First-principles data

F on O's site next to a vacancy of O in HfZrO4 [Pc] (polar orthorhombic phase, Hf and Zr in alternate (001) planes, charge 0, spin 1/2, on the O site with 2 Hf and 1 Zr at a mean 2.11 Å and the O site with 2 Hf and 2 Zr at a mean 2.19 Å, about C1 symmetry, nucleus: Zr with 6 O at 2.07 to 2.25 Å, with the most spin) was studied in DFT-HSE06 (remark: hardly checked against measurements for such a metal; much of the isotropic part may be the PAW potential's error; the isotropic part is numerically unsure by about 3 MHz; the orbital term is left out, and may be large; the isotropic part lacks core polarization), where its a_iso(⁹¹Zr) equals 28.4 MHz. Within r2SCAN on HSE06 geometries, a vacancy on the oxygen sublattice next to a hydrogen interstitial defect in monoclinic zirconium dioxide [P2₁/c] (charge -2, spin 1/2, on the O site with 4 Zr at a mean 2.21 Å, about C1 symmetry, nucleus: Zr with 6 O at 2.11 to 2.29 Å, with the most spin) (remark: hardly checked against measurements for such a metal; much of the isotropic part may be the PAW potential's error; the isotropic part is numerically unsure by about 3 MHz; the orbital term is left out, and may be large; the isotropic part lacks core polarization; in a test radical the isotropic part was over 25% off the all-electron value) is found to have an a_iso(⁹¹Zr) of 24.6 MHz.